Calculated properties

crystal, symmetry, case, method, result
intermetallic MoNb₂Al₉, Fmmm, -, HSE, average DOS within approximately ±0.4 eV of the Fermi level 0.258 states/eV per atom
Co₄Al₃GaGe₄ (cobalt aluminum gallium germanide), I4mm, -, PBEsol+SOC, average DOS within approximately ±0.4 eV of the Fermi level 0.475 states/eV per atom; maximum local spin moment 0.485 μB; maximum on-site orbital magnetic moment (absolute value) 0.025 μB
rock-salt VN, Fm-3m, -, HSE, average DOS within approximately ±0.4 eV of the Fermi level 0.607 states/eV per atom; ω_max(Γ) of the simulation cell 589.8 1/cm
La₂YInN (lanthanum yttrium indium nitride), P4/mmm, -, HSEsol, average DOS within approximately ±0.4 eV of the Fermi level 0.347 states/eV per atom
CsCl-type VRu, -, -, PBEsol+SOC, average DOS within approximately ±0.4 eV of the Fermi level 1.619 states/eV per atom
Ti₃V₃C₄Si₂, P3m1, cell parameters taken from Ti₃Ta₃C₄Si₂, r²SCAN, average DOS within approximately ±0.4 eV of the Fermi level 0.478 states/eV per atom
intermetallic HfZrPt₂Ga₄, Amm2, -, GGA-PBEsol, average DOS within approximately ±0.4 eV of the Fermi level 0.391 states/eV per atom; VRH shear modulus G 63.27 GPa; VRH-averaged elastic modulus E 167.7 GPa; ω_max(Γ) of the simulation cell 251.3 1/cm; excess enthalpy over a mechanical mixture of Cmcm ZrPtGa₂ and Cmcm HfPtGa₂ -0.634 meV atom⁻¹; ν_VRH 0.325
intermetallic ZrTiW₄Mo₆, C2/m, -, HSE, average DOS within approximately ±0.4 eV of the Fermi level 0.503 states/eV per atom
intermetallic MnFeAl₂, P4/mmm, -, GGA-PBEsol, average DOS within approximately ±0.4 eV of the Fermi level 0.910 states/eV per atom; spin polarization P close to the Fermi level -44.23 %; maximum local spin moment 2.184 μB
intermetallic Ir₂AgAuSn₈, I4/mmm, -, optB88-vdW, average DOS within approximately ±0.4 eV of the Fermi level 0.461 states/eV per atom; excess enthalpy over a mechanical mixture of P4/mmm IrAuSn₄ and P4/mmm IrAgSn₄ 0.975 meV atom⁻¹
Cu₃CdZn₂O₆ (copper cadmium zinc oxide), P3m1, -, PBEsol+D3, average DOS within approximately ±0.4 eV of the Fermi level 0.675 states/eV per atom
intermetallic ZrTa₂Ru₆In₃, Cmmm, -, N12, average DOS within approximately ±0.4 eV of the Fermi level 0.255 states/eV per atom; excess enthalpy over a mechanical mixture of P4/mmm TaRu₂In and P4/mmm ZrRu₂In -21.12 meV atom⁻¹
AlB2-type HfB₂, -, -, HISS, average DOS within approximately ±0.4 eV of the Fermi level 0.083 states/eV per atom
FeIr3, P4/mmm, +2.4% biaxial strain in the (110) plane, TM, average DOS within approximately ±0.4 eV of the Fermi level 1.062 states/eV per atom; maximum local spin moment 2.807 μB; ΔE vs. the undeformed cell 31.39 meV atom⁻¹; mean in-plane stress σ_∥ (positive = tensile) 14.73 GPa
intermetallic Mo₂WRu₃Ni₆, C2/m, -, WC, average DOS within approximately ±0.4 eV of the Fermi level 0.899 states/eV per atom
SrPd3PtAg, R3m, -, HSE, average DOS within approximately ±0.4 eV of the Fermi level 0.428 states/eV per atom; ω_max(Γ) of the simulation cell 248.6 1/cm; excess enthalpy over a mechanical mixture of F-43m SrPd₄Ag and F-43m SrPt₄Ag 0.336 meV atom⁻¹
WTiSe₃Te, P3m1, -3% equibiaxial strain in (0001), rVV10, average DOS within approximately ±0.4 eV of the Fermi level 0.454 states/eV per atom; ΔE vs. the undeformed cell 18.65 meV atom⁻¹; mean in-plane stress σ_∥ (positive = tensile) -4.186 GPa
Ti₄Ta₄SiGe₃, Amm2, -, HSE03, average DOS within approximately ±0.4 eV of the Fermi level 0.470 states/eV per atom
intermetallic RuZn₂Pd, Cmmm, -, vdW-DF-C09, average DOS within approximately ±0.4 eV of the Fermi level 0.811 states/eV per atom
Sn₄As₇N, R3, -, HSEsol, average DOS within approximately ±0.4 eV of the Fermi level 0.222 states/eV per atom
CuAg7P4, P-43m, -, r²SCAN, average DOS within approximately ±0.4 eV of the Fermi level 0.418 states/eV per atom; ω_max(Γ) of the simulation cell 272.0 1/cm; excess enthalpy over a mechanical mixture of Fm-3m Cu₂P and Fm-3m Ag₂P 23.06 meV atom⁻¹
NiPdAu₂Sb₈ (nickel palladium gold antimonide), I4/mmm, -, r²SCAN, average DOS within approximately ±0.4 eV of the Fermi level 0.417 states/eV per atom
Y₂CrN (yttrium chromium nitride), C2/m, -, AM05, average DOS within approximately ±0.4 eV of the Fermi level 0.868 states/eV per atom; spin polarization P close to the Fermi level -8.64 %; maximum local spin moment 4.041 μB
NbWTiO₉ (niobium tungsten titanium oxide), P3m1, -, optB86b-vdW, average DOS within approximately ±0.4 eV of the Fermi level 0.679 states/eV per atom; maximum local spin moment 0.000 μB